PBE+U predicts that Eu5NiSn3 (P63/mcm, #193) has a magnetic moment per atom of 3.92 μB per atom.